DFT results

Sr6PdCu [R-3]
functional: r²SCAN
Vzz at the Sr nucleus: -5.45 ×10²¹ V/m²
asymmetry parameter η of the Sr EFG tensor: 0.31
Sr quadrupolar coupling constant CQ (absolute value): 40.2 MHz
highest NQR transition frequency for Sr: 6.65 MHz
Vzz at the Pd nucleus: 1.35 ×10²¹ V/m²
asymmetry parameter η of the Pd EFG tensor: 0.00

tetragonal Ta₂IrPd [P4/mmm]
functional: r²SCAN
Vzz at the Ta nucleus: 0.97 ×10²¹ V/m²
Ta quadrupolar coupling constant CQ (absolute value): 74.6 MHz
highest NQR transition frequency for Ta: 16.0 MHz
Vzz at the Ir nucleus: -0.78 ×10²¹ V/m²
asymmetry parameter η of the Ir EFG tensor: 0.00

orthorhombic Ag₃AuTe₂ [Ibam]
functional: r2SCAN+rVV10
Vzz at the Au nucleus: -31.4 ×10²¹ V/m²
asymmetry parameter η of the Au EFG tensor: 0.19
Au quadrupolar coupling constant CQ (absolute value): 415 MHz
highest NQR transition frequency for Au: 209 MHz

tetragonal Pt₂CuB₂ [I4/mmm]
functional: r²SCAN
Vzz at the Pt nucleus: -24.2 ×10²¹ V/m²
asymmetry parameter η of the Pt EFG tensor: 0.00

La4YN4 [C2/m]
functional: r²SCAN
Vzz at the Y nucleus: 1.48 ×10²¹ V/m²
asymmetry parameter η of the Y EFG tensor: 0.40

orthorhombic Y₃Au [Pnma]
functional: r²SCAN
Vzz at the Au nucleus: 29.3 ×10²¹ V/m²
asymmetry parameter η of the Au EFG tensor: 0.36
Au quadrupolar coupling constant CQ (absolute value): 387 MHz
highest NQR transition frequency for Au: 198 MHz

monoclinic Pt₃AuB [C2/m]
functional: r²SCAN
Vzz at the Au nucleus: 11.7 ×10²¹ V/m²
asymmetry parameter η of the Au EFG tensor: 0.00
Au quadrupolar coupling constant CQ (absolute value): 155 MHz
highest NQR transition frequency for Au: 77.6 MHz
Vzz at the B nucleus: -0.37 ×10²¹ V/m²

orthorhombic Y₇Ir₂Se₂ [Imm2]
functional: r²SCAN
Vzz at the Ir nucleus: 27.2 ×10²¹ V/m²
asymmetry parameter η of the Ir EFG tensor: 0.95
Ir quadrupolar coupling constant CQ (absolute value): 536 MHz
highest NQR transition frequency for Ir: 306 MHz

PdIrTeO6 [P-31c]
functional: r²SCAN
Vzz at the Ir nucleus: -8.83 ×10²¹ V/m²
asymmetry parameter η of the Ir EFG tensor: 0.01
Ir quadrupolar coupling constant CQ (absolute value): 174 MHz
highest NQR transition frequency for Ir: 87.1 MHz

tetragonal V₂Pt₉Au [P4/mmm]
functional: r²SCAN
Vzz at the Au nucleus: 6.19 ×10²¹ V/m²
asymmetry parameter η of the Au EFG tensor: 0.00

CsCaHgBr5 [C2/c]
functional: r2SCAN+rVV10
Vzz at the Hg nucleus: -10.9 ×10²¹ V/m²
asymmetry parameter η of the Hg EFG tensor: 0.02
Hg quadrupolar coupling constant CQ (absolute value): 102 MHz
highest NQR transition frequency for Hg: 51.1 MHz

tetragonal LaPt₂Zn₉ [I4₁/amd]
functional: r²SCAN
Vzz at the Pt nucleus: 13.3 ×10²¹ V/m²
asymmetry parameter η of the Pt EFG tensor: 0.30

SrAgAuZn [R3m]
functional: r²SCAN
Vzz at the Au nucleus: 23.8 ×10²¹ V/m²
asymmetry parameter η of the Au EFG tensor: 0.00
Au quadrupolar coupling constant CQ (absolute value): 315 MHz
highest NQR transition frequency for Au: 157 MHz

rhombohedral Tl₂PbHgBr₆ [R3]
functional: r2SCAN+rVV10
Vzz at the Hg nucleus: 3.09 ×10²¹ V/m²
asymmetry parameter η of the Hg EFG tensor: 0.00
Hg quadrupolar coupling constant CQ (absolute value): 28.9 MHz
highest NQR transition frequency for Hg: 14.4 MHz

trigonal Rb₃HgNi₂F₉ [P3̄m1]
functional: r2SCAN+U
Vzz at the Hg nucleus: -3.70 ×10²¹ V/m²
asymmetry parameter η of the Hg EFG tensor: 0.00
Hg quadrupolar coupling constant CQ (absolute value): 34.6 MHz
highest NQR transition frequency for Hg: 17.3 MHz
Vzz at the Ni nucleus: 0.012 ×10²¹ V/m²
asymmetry parameter η of the Ni EFG tensor: 0.00

tetragonal ZrPtH [P4/nmm]
functional: r²SCAN
Vzz at the Pt nucleus: -9.31 ×10²¹ V/m²
asymmetry parameter η of the Pt EFG tensor: 0.00

orthorhombic Rb₂LiHgCl₅ [Cmc2₁]
functional: r2SCAN+rVV10
Vzz at the Li nucleus: -0.071 ×10²¹ V/m²
Vzz at the Hg nucleus: -20.9 ×10²¹ V/m²
asymmetry parameter η of the Hg EFG tensor: 0.53

HgRuF6 [P-1]
functional: r²SCAN
Vzz at the Hg nucleus: 13.4 ×10²¹ V/m²
asymmetry parameter η of the Hg EFG tensor: 0.78
Hg quadrupolar coupling constant CQ (absolute value): 125 MHz
highest NQR transition frequency for Hg: 68.6 MHz

rhombohedral La₂MnIr₃ [R3̄m]
functional: r²SCAN
Vzz at the Ir nucleus: -26.1 ×10²¹ V/m²
asymmetry parameter η of the Ir EFG tensor: 0.95
Ir quadrupolar coupling constant CQ (absolute value): 516 MHz
highest NQR transition frequency for Ir: 294 MHz

rhombohedral CoPtGe₄ [R3̄m]
functional: r²SCAN
Vzz at the Pt nucleus: 5.94 ×10²¹ V/m²
asymmetry parameter η of the Pt EFG tensor: 0.00

tetragonal Hf₂TaIr [P4/mmm]
functional: r²SCAN
Vzz at the Ir nucleus: -18.9 ×10²¹ V/m²
asymmetry parameter η of the Ir EFG tensor: 0.00
Ir quadrupolar coupling constant CQ (absolute value): 372 MHz
highest NQR transition frequency for Ir: 186 MHz

orthorhombic Ba₂IrZn [Amm2]
functional: r²SCAN
Vzz at the Ir nucleus: 16.9 ×10²¹ V/m²
asymmetry parameter η of the Ir EFG tensor: 0.70
Ir quadrupolar coupling constant CQ (absolute value): 334 MHz
highest NQR transition frequency for Ir: 180 MHz

Sc2RhIr [P4/mmm]
functional: r²SCAN
Vzz at the Ir nucleus: -1.17 ×10²¹ V/m²
asymmetry parameter η of the Ir EFG tensor: 0.00
Ir quadrupolar coupling constant CQ (absolute value): 23.1 MHz
highest NQR transition frequency for Ir: 11.6 MHz

La2Rh4PtB4 [Fmmm]
functional: r²SCAN
Vzz at the Pt nucleus: 17.3 ×10²¹ V/m²
asymmetry parameter η of the Pt EFG tensor: 0.62